hydroxylated monoclinic HfO2(001), with 7.6 bridging OH per nm², N atom (in C7H12HfNO; bonded to 2 C and Hf, and to Hf of the surface) of the adsorbed product of the step O-Hf(C5H5)(NMe2)2* + H2O → O-Hf(C5H5)(NMe2)(OH)* + HNMe2 (earlier: HfCp(NMe2)3 binds at O-H and loses NMe2 as HNMe2), coverage 0.95 per nm²; PBEsol ΔSCF on r2SCAN+rVV10 geometries (remark: not checked against measurements; the product may have lower forms); nitrogen 1s core-electron binding-energy shift relative to N bonded to 2 C and Hf in gaseous HfCp(NMe2)3, averaged over 3 such atoms: -0.08 eV
Si3N4/Si(111), N atom (bonded to 1 H at 1.02 Å and 2 Si at 1.71 to 1.76 Å; 2.9 Å from the defect's centre; 5.6 Å into the amorphous Si3N4 from the other interface) at an N vacancy (charge +1; 3.6 Å into the amorphous Si3N4 from the interface) in a stack; HSE06 ΔSCF (remark: atoms' shifts narrowly missed their lab check; one small model of the interface; atoms move off their sites); defect-induced shift in the N 1s binding energy of the same atom: 1.09 eV
ZrO2(-111) (monoclinic, hydroxylated, bridging OH at 4.5 nm⁻²), N atom (in C6H16HfN2; bonded to 2 C and Hf; accepting an H bond from O) of the adsorbed product of the step O-H* + O-Hf(NEtMe)3* → (O)2Hf(NEtMe)2* + HNEtMe (earlier: Hf(NEtMe)4 binds at O-H and loses NEtMe as HNEtMe), areal coverage of 0.75 per square nanometer; HSE06 ΔSCF on r2SCAN+rVV10 geometries (remark: not checked against measurements; the product may have lower forms); N 1s BE shift with respect to N attached to 2 C and one Hf in gas-phase tetrakis(ethylmethylamino)hafnium: -0.57 eV
bare β-Si3N4(0001), N atom (in C2H8NSi; bonded to 2 C and Si, and to Si of the surface) of reacted SiH3(NMe2) (split into C2H8NSi (on N and Si) and H (on Si)), coverage 0.67 per nm²; HSE06 ΔSCF on r2SCAN+rVV10 geometries (remark: not checked against measurements; the surface is metastable, as it has a lower form; other products may be lower); core-level N 1s binding-energy shift (relative to N bonded to 2 C and Si in gaseous SiH3(NMe2)): 1.91 eV